Within HSE06@PBE, Be4TeO7 in F-43m, #216 (remark: doubtful) is found to have a theoretical largest gap near E_F of 3.050 eV.